## YMg2Cu9 (P63/mmc), r2SCAN-optimized geometry
HSE06 + Boltzmann transport with a constant mean free path results
remark: the same calculation in r2SCAN missed its lab check; so anisotropic that a polycrystal's value can lie far from the mean
initial slope dρ_H/dB of the ordinary Hall resistivity for B ∥ a at 295 K (negative if electron-like): 1.19 ×10⁻¹⁰ m³/C
295 K low-field ordinary Hall coefficient (B along c, electrons negative, holes positive): 0.329 ×10⁻¹⁰ m³/C
ordinary RH at 295 K (low-field limit, directional average, negative if electron-like): 0.900 ×10⁻¹⁰ m³/C

## the gas-phase dissociative ionization e⁻ + SnMe3(O2CH) → SnMe2(O2CH) + CH3⁺ + 2 e⁻
CCSD(T)//ωB97X-D3(BJ) results
remark: not checked against measurements
thermodynamic threshold (T = 0 K): 12.83 eV

## MgZn3Se4 (P-43m), S_Se center, atomically ordered alloy
DFT-HSE06 results
only stable charge state: 0.00 e

## clean m-HfO2(-111), O atom (bonded to C, and to Hf of the surface; O-C 1.17 Å, O-surface Hf 2.45 Å; one of 2 alike) of intact adsorbed dicobalt hexacarbonyl tert-butylacetylene, adsorption density 0.76 nm⁻²
PBEsol ΔSCF on r2SCAN+rVV10 geometries results
remark: its lab check passed, but had no case like this; at best metastable, as a reacted form is lower; less sure, as electrons probably drifted into a level that the hole pulls down
BE(O 1s) relative to E_vac of the surface prior to adsorption (single-line experimental calibration): 538.52 eV
O 1s BE shift from the substrate signal: 2.87 eV

## InGaZnO4 quenched into the amorphous state at 3 K ps⁻¹, O atom (bonded to 2 Ga and 1 Zn at 1.86 to 1.96 Å), sample 6, generated by quenching, no defect introduced
r2SCAN with semicore states results
remark: such values missed their lab check; a learned potential made the glass
¹⁷O quadrupolar coupling constant C_Q: 5.77 MHz

## bare GaAs(110) surface, C atom (bonded to 2 F and C, and to Ga of the surface) of intact adsorbed hexafluorobutadiene, adsorption density 0.74 nm⁻²
r2SCAN ΔSCF on r2SCAN+rVV10 geometries results
remark: its lab check passed, but had no case like this
BE(C 1s) relative to E_vac of the surface prior to adsorption (single-line experimental calibration): 293.06 eV

## O vacancy near the interface of orthorhombic Hf0.5Zr0.5O2(100) on amorphous Al2O3, 2.1 Å into the orthorhombic Hf0.5Zr0.5O2 from interface 1, total charge 0, reaction: among the atoms of the O vacancy + H2, a step that breaks Zr-H, Hf-H and Al-O and forms Zr-H, Hf-O and O-H
RPBE results
remark: one path at one site in one model; not checked against measurements
energy of the initial state with respect to the neutral site plus free H2: -0.29 eV

## Q³ α-cristobalite SiO2(101) surface (4.9 SiOH nm⁻²), band of the bend of OH bonded to Hf and Zr (one mode per cell) at the reacting site after the step Zr-O-H* + Hf(NMe2)4 → Zr-O-Hf(NMe2)3* + HNMe2 (earlier: ZrCl4 binds at O-H and loses Cl as HCl, then H2O replaces the grafted group's Cl with OH, releasing HCl (three times)), in-plane cell area of 1.6 nm²
r2SCAN+rVV10 results
remark: such values missed their lab check in r2SCAN+rVV10; the product may have lower forms
harmonic frequency: 494 cm⁻¹
ω_harm (D in place of H): 382 cm⁻¹

## uncoated rutile-phase GeO2(110), ordered monolayer of the phosphonic acid C8H19O3P (R-PO(OH)2 → RPO3H* + H*, R = octyl, H* on a surface anion), 2.8 molecules/nm², 1 per cell
BEEF-vdW on rev-vdW-DF2 geometries results
remark: not checked against measurements; sensitive to the slab's thickness
ΔE_rxn per molecule (vs uncoated surface + gas, negative if favourable): -2.73 eV

## a-In-Zn-O (cation ratio In:Zn = 5:1), O atom (of a hydroxyl; neighbours In at 2.26 Å (which has 6 O), In at 2.30 Å (5 O), In at 2.33 Å (6 O); H at 1.007 Å; 1.01 Å from the defect) at interstitial H (charge +1; as a hydroxyl; nearest metals In at 2.6 Å, In at 2.7 Å, In at 2.8 Å, In at 2.9 Å and In at 3.0 Å), 1 eV broadening, energies calibrated against the measured ZnO peak
LAK with a full core hole on r2SCAN geometries results
remark: such values missed their lab check; a learned potential made the glass
O K-edge absorption threshold (taken at a cross-section of 0.25 Mb): 532.78 eV
O K-edge XAS intensity-weighted average energy (IWAE, 528–548 eV): 539.25 eV
O K-edge XANES peak energy (peak 1 of 3): 534.4 eV
absorption peak position E_peak at the O K edge (peak 2 of 3): 539.0 eV
energy position of peak 3 of 3 in the O K-edge absorption spectrum: 545.2 eV

## slab of GaN(10-10) with one NH2 adsorbed at each top-layer Ga site and one H at each top-layer N site, etch step *Ga + *NH2 + HCl(g) → *Ga-Cl + NH3(g) (HCl turning NH2 into NH3), simulation cell of 0.99 nm²
rev-vdW-DF2//r2SCAN+rVV10 results
remark: not checked against measurements
reaction energy from separated reactants to separated products: -0.93 eV
ΔE_rxn (separated reactants → separated products, best site found): -1.09 eV

## polar orthorhombic (Pca21) ZrO2 with Ga on 6.25% of the cation sites and compensating vacancies on 1.56% of the O sites, clamped to the polar phase's (111) plane at -1% biaxial strain, in its own lowest orientation, one quasi-random Zr30Ga2O63 cell
r2SCAN+rVV10 results
remark: the best-oriented polar phase is strongly distorted
average volume per cation: 33.57 Å³
mean polar displacement of the anions from their fluorite sites: 0.197 Å
half the trace of the in-plane stress tensor (tensile positive): -2.5 GPa

## cyclo[C(CH3)CH2CH2CHCH]* → MeCpH* + H* on Rh(100), MeCpH: 1-methylcyclopentadiene
r2SCAN+rVV10//rev-vdW-DF2 results
remark: the same calculation in rev-vdW-DF2 missed its lab check
activation barrier relative to the adsorbed reactant: 0.15 eV

## C (Fd-3m), Se_C center, q = +1, 1 unpaired spin, defect density 1e20 cm⁻³, without phonon-carrier scattering
r2SCAN + T-matrix and Boltzmann transport results
remark: this method missed its lab check on dopants that give free carriers; leaves out scattering by the defect's spin or reorientation
mean phonon-defect scattering rate at 4 THz (force-constant perturbation only): 3.5 ns⁻¹
mean phonon-defect scattering rate at 6 THz (force-constant perturbation only): 32 ns⁻¹
mean phonon-defect scattering rate at 8 THz (force-constant perturbation only): 240 ns⁻¹
mean phonon-defect scattering rate at 12 THz (force-constant perturbation only): 220 ns⁻¹
mean phonon-defect scattering rate at 16 THz (force-constant perturbation only): 110 ns⁻¹
mean phonon-defect scattering rate at 24 THz (force-constant perturbation only): 94 ns⁻¹

## surface reaction SiH4* + I* ⟶ SiH3* + HI* over Si-terminated TaSi2(10-12) with 6.5 nm⁻² of preadsorbed I, in-plane cell area 1.53 nm²
optB88-vdW//rev-vdW-DF2 results
remark: the same calculation in rev-vdW-DF2 missed its lab check on clean surfaces' barriers; the surface itself rearranges; an adsorbed state may be short-lived; the layer rearranges into a higher form than its reference, and a lower one may exist; the barrier may be far too high, as the path may not begin at the reactant's lowest pose; the search may have missed a lower arrangement of the layer
reverse activation energy relative to the separately adsorbed products: 0.72 eV

## Ag (Fm-3m), K_Ag center
PBEsol on r2SCAN geometries results
remark: not checked against measurements
dissolution energy of K, referenced to bulk K: 1.44 eV

## surface step CH3NCH* → CH3N* + CH* on aluminum/copper-terminated θ-CuAl2(101)
harmonic transition-state theory on r2SCAN+rVV10//rev-vdW-DF2 results
remark: the same calculation in rev-vdW-DF2 missed its lab check on barriers; a lower path, on which other bonds change too, may exist
log10 of the rate constant of the forward reaction in s⁻¹ at 200 °C: -4.4
log10 of the rate constant of the forward reaction in s⁻¹ at 300 °C: -1.4
log10 of the rate constant of the forward reaction in s⁻¹ at 400 °C: 0.7

## H out-diffusion at the stepped Ir(211) surface, H coverage 15.1 atoms/nm² (11 per cell), most weakly bound atom moving from its most stable subsurface site (depth ≤ 2.15 Å) to its most stable surface site, the rest staying adsorbed
BEEF-vdW on rescaled rev-vdW-DF2 geometries results
remark: not checked against measurements; a lower route may have been missed
overall electronic energy barrier (w/o ZPVE): 0.01 eV

## amorphous mixed oxide of indium, gallium and zinc in the atomic proportions 1:4:1, O atom (bonded to 2 Ga and 1 Zn; 3.09 Å from the defect) at an O vacancy holding one H (charge +1; as H on metal; the missing O was bonded to 1 In, 1 Ga and 1 Zn; nearest metals Ga at 1.9 Å, In at 2.2 Å, Zn at 2.2 Å, Ga at 3.4 Å and Ga at 3.6 Å)
DFT-r2SCAN results
remark: such values missed their lab check; a learned potential made the glass
¹⁷O quadrupolar coupling constant C_Q: 6.04 MHz
ηQ: 0.43

## clean m-ZrO2(-111), C atom (bonded to 3 H and N; one of 4 alike) of intact adsorbed Zr(NEtMe)4, adsorption density 0.75 nm⁻²
r2SCAN ΔSCF on r2SCAN+rVV10 geometries results
remark: not checked against measurements
C 1s core-level shift (CLS) vs. gas-phase Zr(NEtMe)4 C bonded to 3 H and N, mean of 4 alike atoms: -0.67 eV
initial-state part of the C 1s shift (relative to C bonded to 3 H and N in gaseous Zr(NEtMe)4, a mean over 4 such atoms): 0.42 eV
final-state (screening) part of the C 1s shift (relative to C bonded to 3 H and N in gaseous Zr(NEtMe)4, a mean over 4 such atoms): -1.09 eV

## uncoated rutile-phase TiO2(110), ordered monolayer of C6H6O (R-OH → RO* + H*, R = phenyl, H* on a surface anion), 2.61 molecules/nm², 1 per cell
r2SCAN+rVV10 on rev-vdW-DF2 geometries results
remark: not checked against measurements; sensitive to the slab's thickness
ΔE_rxn per molecule (vs uncoated surface + gas, negative if favourable): -1.66 eV

## bare Ge(100)-p(2×2), buckled-dimer reconstruction, reaction SiH3* → SiH2* + H* (further dissociation; following SiH3(NiPr2) → SiH3* + NiPr2*; the grafted Si is bonded to one Ge of the surface), A = 1.28 nm² per surface cell
HSE06-D3(BJ)//r2SCAN+rVV10 results
remark: not checked against measurements; a lower path may exist; a spin crossing wasn't calculated; a structure isn't fully relaxed
Ea: 1.49 eV

## gas-phase dissociative ionization e⁻ + LaPhCl2 → LaCl2 + Ph⁺ + 2 e⁻
PBE0-D3(BJ)//ωB97X-D3(BJ) results
remark: not checked against measurements
thermodynamic threshold (T = 0 K): 11.51 eV

## wurtzite CdS (P63mc) with Al on 2.78% of the Cd sites (5.5×10²⁰ cm⁻³), periodic array of neutral dopants, at the undoped r2SCAN+rVV10 lattice, no spin-orbit coupling
LAK on r2SCAN geometries results
remark: not checked against measurements
Fermi level position above the CBM (pristine host, same electron density, compensating jellium): 0.887 eV

## 5-atom iridium cluster supported on fluorinated α-Al2O3(0001) at a bridging fluorine coverage of 15.3 nm⁻², lowest-energy isomer identified, without surface reaction
rev-vdW-DF2 results
remark: the same calculation in r2SCAN+rVV10 missed its lab check; the flat form isn't level
average adatom–adatom binding energy per atom of the cluster, isolated-adatom reference (positive = attractive): 3.84 eV
energy to remove one atom from the cluster as an isolated adatom: 4.75 eV
formation energy per atom relative to the bulk metal: 3.70 eV
per-atom atomization energy of the supported cluster, to free atoms and the bare surface: 4.01 eV
energy to split into supported clusters of 3 and 2 atoms: 5.43 eV

## surface step CCHCHO* + O* → CCHCO* + OH* on the (111) face of platinum
rev-vdW-DF2 results
remark: this method missed its lab check
E_act vs. separately adsorbed reactants: 1.37 eV

## gas-phase ligand exchange via proton transfer TiI4 + CH3C(O)OH → Ti(CH3C(O)O)I3 + HI
ωB97M-V//ωB97X-D3(BJ) results
remark: this method missed its lab check on transition metals' reaction enthalpies
H(products) − H(reactants) at 298 K: -6.2 kJ mol⁻¹
reaction Gibbs free energy (T = 100 °C, p = 1 bar): -5.0 kJ mol⁻¹
reaction Gibbs free energy (T = 200 °C, p = 1 bar): -4.6 kJ mol⁻¹
reaction Gibbs free energy (T = 300 °C, p = 1 bar): -4.3 kJ mol⁻¹
reaction Gibbs free energy (T = 400 °C, p = 1 bar): -4.2 kJ mol⁻¹

## elementary step Al(CH3)F2* → AlF2* + CH3* on RuAl(110) with mixed Al/Ru termination
r2SCAN+rVV10//rev-vdW-DF2 results
remark: this method puts whole depositions too far uphill; the slab's lower magnetic state isn't used
ΔE of reaction with adsorbates at infinite separation: -0.07 eV

## β-Si3N4 (P63/m), (Si_N–Si_N) defect complex, lowest-energy configuration for each charge state
DD-r2SCAN results
remark: not checked against measurements
Ω_rel at q = 0: 31.9 Å³
slope of the defect formation energy versus biaxial strain in the (001) plane (tensile positive) for charge state 0: -1227 meV/%
formation energy change per unit tensile strain under [100] uniaxial stress, defect charge 0: -353 meV/%

## HfF4 (-111), reaction HfCl3* + F* + SiCl4(g) → HfCl4* + SiFCl3(g) at a top Hf atom (originally bonded to 6 F), surface area of 1.78 nm² per cell
ωB97M-V//r2SCAN+rVV10 results
remark: not checked against measurements; a state may be metastable
reaction energy for uptake of the ligand: 0.24 eV

## CdSe (F-43m), shear plane (111), shear direction [11-2], remaining stresses zero
DFT-PBEsol results
remark: not checked against measurements; another distortion may set in much earlier
γ_eng at τ_peak: 43.8 %

## antipolar Pbca phase of ZrO2 with Ga and V substituted on 3.12% and 3.12% of the cation sites, respectively, cell and ions relaxed to zero stress, single Zr30GaVO64 SQS cell
HSE06 on r2SCAN+rVV10 geometries results
remark: not checked against measurements
energy above the polar orthorhombic phase (Pca2_1): 15.2 meV per formula unit